Computed values

We ran DFT-r2SCAN on Ge on Si's site at the C core of the Frank partial of vacancy type in SiC (P63mc) (4H polytype, Burgers vector 1/4[0001], line along ⟨11-20⟩, fault plane (0001), lowest core structure found, one defect per 12.3 Å of line) (remark: this method missed its lab check in Si; the clean core has a lower form, which was corrected for; the core shifts or is rebuilt, so it depends on the defects' spacing) and found that its binding energy to the dislocation (positive = attractive) at a Fermi level 0.57 eV above the VBM is 0.87 eV and its binding energy to the dislocation (positive = attractive) at a Fermi level 1.74 eV above the VBM is 0.57 eV.